First-principles data

Within r2SCAN, the Rh-Pt-Ga compound Rh2PtGa3 (#164) is found to have a N(EF) of 0.70 per eV per atom.
YZrRu4 (F-43m) was studied in r2SCAN, where its electric field gradient (EFG) Vzz at yttrium nuclei equals 0.00 ×10²¹ V/m², its electric field gradient (EFG) Vzz at zirconium nuclei equals 0.00 ×10²¹ V/m², its electric field gradient (EFG) Vzz at ruthenium nuclei equals -2.91 ×10²¹ V/m², its asymmetry parameter of the electric field gradient at Ru equals 0.00, its magnitude of the Ru quadrupole coupling constant equals 32.4 MHz and its highest-frequency Ru NQR line equals 9.71 MHz.
Within r2SCAN+rVV10, K4IBr2Cl (#74) is found to have a formation enthalpy of -1.97 eV per atom.
Ca2Pd2Si (C2/c) was studied in r2SCAN, where its N(EF) equals 0.50 per eV per atom.
the Ti-Fe-Al compound Ti3Fe2Al3 (#189) was studied in r2SCAN, where its second-order elastic constant C11 equals 227 GPa, its second-order elastic constant C12 equals 72.6 GPa, its second-order elastic constant C13 equals 62.4 GPa, its second-order elastic constant C33 equals 175 GPa and its second-order elastic constant C44 equals 76.4 GPa.
KC6HO4Cl2·2H2O (P21/c) was studied in r2SCAN+rVV10, where its me*[001] equals 0.89 mₑ.
RbTlSe5 (Cm) was studied in r2SCAN+rVV10, where its Bader volume averaged over Rb sites equals 26.2 Å^3, its Bader volume averaged over Tl sites equals 31.4 Å^3 and its Bader volume averaged over Se sites equals 29.0 Å^3.
Ba4ScU3O12 (C2/m) was studied in r2SCAN+U, where its magnetization equals 0.18 T.
Bi2TeSe2 (#71) was studied in r2SCAN+rVV10, where its number of electrons in occupied 6s states per Bi atom equals 1.9, its occupied Bi 6s band center relative to the valence band maximum equals -10.61 eV, its number of electrons in occupied 6p states per Bi atom equals 2.4, its number of electrons in occupied 5s states per Te atom equals 1.8, its occupied Te 5s band center relative to the valence band maximum equals -10.22 eV and its number of electrons in occupied 5p states per Te atom equals 4.5.
Within r2SCAN, MnHf5N6 (C2/m) is found to have a nearest-neighbour Hf–N distance of 2.23 Å and a nearest-neighbour Mn–N distance of 2.26 Å.
Within r2SCAN, Sc4NTe3 (Cmmm) is found to have a bulk modulus K of 78 GPa.
MoNa4O2N2 (#2) was studied in r2SCAN with spin–orbit coupling, where its magnitude of the valence-band spin splitting equals 0.00 meV, its k-linear spin-splitting coefficient of the valence band equals 0.00 eV Å, its conduction-band spin splitting equals 0.00 meV and its spin-splitting coefficient α for conduction electrons equals 0.00 eV Å.